Computed values

LaCsSeTe in #160 was studied in DFT (PBEsol), where its cell volume per atom equals 38 Å^3/atom.